Calculations on the C-Mg pair (C_B–Mg_B) in h-BN (at the measured lattice, charge -1, spin 1/2, about C1 symmetry, nucleus: N with 1 C at 1.41 Å and 2 B at 1.43 to 1.46 Å, 1.41 Å from the atom with the most spin) with HSE06 hybrid DFT (remark: this charge is never the stable one) yield a p-orbital spin population in the atom's PAW sphere of -0.008 electrons.
With HSE06 on r²SCAN geometries, we obtain for Si-site Re impurity at the 30-degree Shockley partial dislocation in Si (Fd-3m, cubic) (Burgers vector 1/6⟨112⟩, line along ⟨110⟩, glide plane (111), core structure: glide set, with its core atoms paired along the line, one defect per 15.4 Å of line) (remark: the same calculation in r2SCAN missed its lab check) a dislocation binding energy of the defect with charge -1, positive if attractive of 0.46 eV and a dislocation binding energy of the defect with charge 0, positive if attractive of 0.47 eV.
With r2SCAN meta-GGA, we obtain for a Zn atom (bonded to 4 O at 1.85 to 2.12 Å) in a-Ga-Zn-O (cation ratio Ga:Zn = 1:1) (defect-free, quenched sample 4) (remark: such values missed their lab check; a learned potential made the glass) a nuclear quadrupole coupling constant C_Q of ⁶⁷Zn of 26.3 MHz and an asymmetry parameter η of the electric field gradient tensor of 0.65.
Calculations on the band of the Si-O stretch of OH bonded to Si (mixed with the bend of OH bonded to Ge; motion of the slab's own bonds; 4 modes per cell) at the reacting site before the step Ge-O-H* + Hf(NMe2)4 → Ge-O-Hf(NMe2)3* + HNMe2 (earlier: GeCl4 binds at O-H and loses Cl as HCl, then H2O replaces the grafted group's Cl with OH, releasing HCl (three times)) on hydroxylated (101) face of α-cristobalite SiO2 with 4.9 OH nm⁻² present as single silanols (1.6 nm² cell) with r²SCAN+rVV10 yield a bond length averaged over the stretching bonds of 1.627 Å, a Cartesian harmonic force constant k coupling the two atoms along their bond of 26.4 eV/Å² and a fraction of the band's vibrational character from the assigned motion of 59 %.
With rev-vdW-DF2, we obtain for an ordered monolayer of the alkene C8H8 (Ge-H* + R-CH=CH2 → Ge-CH2CH2R*, R = phenyl) on H–Ge(111) (one H on each surface Ge) (4.81 molecules per nm², 2 per cell) (remark: not checked against measurements) a monolayer formation energy per molecule from the uncoated substrate and the vapor (negative values favorable) of -1.41 eV and a SAM formation energy per area vs the unfunctionalized surface and gas-phase precursor (favorable when negative) of -6.8 eV/nm².
With optB88-vdW//rev-vdW-DF2, we obtain for COOH on O-precovered Ru(0001) (5.9 O/nm²) (1.02 nm² cell) (remark: the same calculation in rev-vdW-DF2 missed its lab check on clean surfaces) an E_form (ref. H2O(g), CH4(g), H2(g)) of 1.16 eV and an adsorption energy difference from the bare surface (positive if weaker) of 0.20 eV.
Calculations on one H2 molecule in amorphous MgAl2O4 with r²SCAN+rVV10 (remark: not checked against measurements; a learned potential made the glass; in some cells a lower path may be missing) yield an activation energy for permeation, from the gas phase to the top of the easiest path through the glass (median of 5 cells) of 1.84 eV, a permeation activation energy EP including zero-point energy (highest point of the easiest path across the glass, gas-phase reference, 5-cell median) of 2.01 eV, a diffusion energy barrier ΔE_diff (top of the easiest pathway through the glass, with the lowest-energy site as zero), median value for 5 cells of 1.69 eV and a ZPE-corrected diffusion barrier (highest point on the lowest-barrier path through the glass, relative to the most stable site, median of 5 cells) of 1.75 eV.
Calculations on Pmc2₁ MgZnO2 with an Cl-for-O substitution level of 1.56% (6.6×10²⁰ cm⁻³) (ordered alloy, periodic array of neutral dopants, site beside 2 Mg and 2 Zn, at the undoped r2SCAN lattice, a competing form, moved to the site beside 2 Mg and 2 Zn, site symmetry m) with r2SCAN meta-GGA (remark: not checked against measurements) yield an energy relative to the preferred form with site symmetry m of 0.27 eV, an average Cl nearest-neighbor distance of 2.379 Å, a min. NN distance of Cl of 2.357 Å, a maximum nearest-neighbour distance of Cl of 2.435 Å and a Cl off-center displacement of 0.08 Å.
Calculations on Li on the Al site (Li_Al) in α-Al2O3 (R-3c, rhombohedral) (net spin 2 μB at charge +2 and 1 μB at charge +1) with r2SCAN meta-GGA (remark: the spin is unsure; one charge would lose its carrier to a band; such energies were too low in their lab check) yield a vertical emission energy for radiative capture of an electron by the defect in charge state +2 of 6.70 eV and a Franck-Condon photoionization energy for hole release from charge +2 of 0.45 eV.
With rev-vdW-DF2, we obtain for an ordered monolayer of the phosphonic acid C11H23O3P (R-PO(OH)2 → RPO3H* + ½ H2, R = undec-10-enyl) on clean Au(111) single-crystal surface (3.92 molecules per nm², 2 per cell) (remark: this kind of calculation missed its lab check; such tilts were far too large; without the herringbone reconstruction) an average tail tilt angle from the surface normal of 47 degrees.
Calculations on F⁻ attack on a MoO2(OH)-OMoO2OH cluster representing MoO3 with Mo–O bond rupture in aqueous medium (no further explicit waters, etchant at 1 mol/L, a path on which the metal first binds the new group) with ωB97M-V/SMD//B3LYP-D4 (remark: this method missed its lab check; includes the metal's uptake of water; the metal may hold too few waters; with so few waters the separated reactants lie too high, so the etchant seems too reactive; forms with a further bridge, which can be much lower, were left out) yield an electronic energy ΔE of the prereaction complex referenced to the free reactants of -118.2 kJ mol⁻¹, a ΔEel(separated reactants → TS1, Mo–F formation + H transfer) of -99.4 kJ mol⁻¹, a relative electronic energy of the intermediate with the bond uncleaved and a new ligand other than water at the metal center (separated reactants = 0) of -141.8 kJ mol⁻¹ and an electronic energy change from the isolated reactants to the product complex of -125.4 kJ mol⁻¹.
With PBE0-D4//rev-vdW-DF2, we obtain for crystalline Fe3(CO)9Te2 (molecular crystal, space group P-1, 2 formula units per primitive cell) (remark: the same calculation in rev-vdW-DF2 missed its lab check on differences between like compounds; melting and decomposition are ignored; this method overstates metal-organics' vapor pressures, on average over tenfold) a decimal logarithm of the saturated vapour pressure in Pa at 25 °C of -4.8, a decimal logarithm of the saturated vapour pressure in Pa at 50 °C of -3.0, a decimal logarithm of the saturated vapour pressure in Pa at 100 °C of -0.2, a decimal logarithm of the saturated vapour pressure in Pa at 150 °C of 1.9 and a sublimation point at 1 Torr of 430 K.
With r²SCAN ΔSCF on r²SCAN+rVV10 geometries, we obtain for a surface Ni atom (bonded to 4 Si, and to Cl of the adsorbate; 0.1 Å above the adsorbate-free surface's top heavy atom) beside intact adsorbed WCl5 on bare, unpassivated NiSi(010) (space group No. 62, Pnma setting, b shortest) (coverage 0.89 per nm²) (remark: its lab check passed, but had no case like this; the thin slab distorts; the surface is metastable, as it has a lower form; at best metastable, as a reacted form is lower) a Ni 2p3/2 binding energy shift relative to the substrate peak of -0.90 eV, a Ni 2p3/2 initial-state shift vs. the substrate line of -0.83 eV and a final-state (screening) contribution to the Ni 2p3/2 binding energy shift from the substrate line of -0.07 eV.
With r2SCAN meta-GGA, we obtain for Au diffusion via vacancies in NbC (Fm-3m, cubic) (on Nb's site, paired with a vacancy of Nb) a net Bader charge of the Au atom in the transition state of -0.47 e, a m_Au at the TS of 0 μB, a relaxation volume at the saddle point of 6.8 Å³, a minimum Au-C distance at the transition state of 2.17 Å and a minimum Au-Nb distance at the transition state of 2.71 Å.
Calculations on the reaction B-N + CH3OH → B-OCH3 + H-N of one molecule with one B-N bond in a-SiBCN (8 at.% H, Si28B24N54C8H10 supercell) (at one 1.44 Å bond picked as typical, with the attacked B bonded to 2 N and 1 C, and the leaving N to 2 B and 1 Si at angles of 117° and 121° to the bond) with PBE0-D3(BJ) on r²SCAN+rVV10 geometries (remark: the glass is a bond-switching model; this glass's gap and easiest reactions may be those of defects) yield a calculated Eg(Γ) before the molecule arrives of 3.94 eV and a calculated cell bandgap at the Γ point with the molecule adjacent, prior to reaction of 4.02 eV.
Calculations on wurtzite Al0.75Sc0.25N with Si on 6.25% of the cation sites and compensating vacancies on 2.08% of the cation sites ((0001) film at +3% biaxial strain, one quasi-random Al32Sc12Si3N48 cell) with r²SCAN+rVV10 yield an average QTAIM atomic charge of Sc of 1.91 e.